BaCaAgAu (space group Amm2, No. 38) by DFT (r2SCAN) → DOS(E_F) (with SOC) 0.64 per eV per atom
Ag7Au3In2 (space group Cmmm, No. 65) by DFT (r2SCAN) → DOS(E_F) (with SOC) 0.27 per eV per atom
TlSr4Al2O9 (space group I4/mmm, No. 139) by DFT (r2SCAN) → DOS(E_F) (with SOC) 0.23 per eV per atom
Ca2Au3Bi (space group Pmm2, No. 25) by DFT (r2SCAN) → DOS(E_F) (with SOC) 0.33 per eV per atom
La2InSn9 (space group P4/mmm, No. 123) by DFT (r2SCAN) → DOS(E_F) (with SOC) 0.44 per eV per atom
Pd8Pt2Sn (space group C2/m) by DFT (r2SCAN) → DOS(E_F) (with SOC) 1.04 per eV per atom
Sc4W2Si3C3 (space group C2/c, No. 15) by DFT (r2SCAN) → DOS(E_F) (with SOC) 0.29 per eV per atom, cohesive energy E_c including the spin-orbit interaction 6.31 eV atom⁻¹
Li6Tl3In (space group P21/m, No. 11) by DFT (r2SCAN) → DOS(E_F) (with SOC) 0.29 per eV per atom
NbNi8Pt3 (space group P3m1, No. 156) by DFT (r2SCAN) → DOS(E_F) (with SOC) 0.83 per eV per atom, cohesive energy E_c including the spin-orbit interaction 5.02 eV atom⁻¹
La2Rh4PtAs3 (space group P-4m2) by DFT (r2SCAN) → DOS(E_F) (with SOC) 0.44 per eV per atom
Cu7AgAu4 (space group C2/m, No. 12) by DFT (r2SCAN) → DOS(E_F) (with SOC) 0.26 per eV per atom
VIrSi (space group P-6m2, No. 187) by DFT (r2SCAN) → DOS(E_F) (with SOC) 0.62 per eV per atom, cohesive energy E_c including the spin-orbit interaction 5.88 eV atom⁻¹
Sc3Sn (space group Pmmn, No. 59) by DFT (r2SCAN) → DOS(E_F) (with SOC) 0.43 per eV per atom
Be2SnAs3 (space group Cc, No. 9) by DFT (r2SCAN) → DOS(E_F) (with SOC) 0.33 per eV per atom
Y7AuS5 (space group Cmcm, No. 63) by DFT (r2SCAN) → DOS(E_F) (with SOC) 0.50 per eV per atom
MnSbS2 (space group P2/c, No. 13) by DFT (r2SCAN) → DOS(E_F) (with SOC) 0.27 per eV per atom
Mn2Pt5In (space group Pbam) by DFT (r2SCAN) → DOS(E_F) (with SOC) 0.29 per eV per atom
AgIrO4 (space group P-1) by DFT (r2SCAN) → DOS(E_F) (with SOC) 0.29 per eV per atom
Zr2Co2Ir2ZnAl (space group P-4m2) by DFT (r2SCAN) → DOS(E_F) (with SOC) 0.30 per eV per atom, cohesive energy E_c including the spin-orbit interaction 5.43 eV atom⁻¹
W5Mo3 (space group P4/mmm) by DFT (r2SCAN) → DOS(E_F) (with SOC) 0.44 per eV per atom
Bi2Cu2PuO4S2 (space group I4/mmm, No. 139) by DFT (r2SCAN) → DOS(E_F) (with SOC) 0.42 per eV per atom
AuSn2Sb (space group R3m, No. 160) by r²SCAN+rVV10 → DOS(E_F) (with SOC) 0.50 per eV per atom
Pd2Au3In2 (space group C2/m, No. 12) by DFT (r2SCAN) → DOS(E_F) (with SOC) 0.28 per eV per atom
MgTl2Pb (space group P4/nmm) by DFT (r2SCAN) → DOS(E_F) (with SOC) 0.31 per eV per atom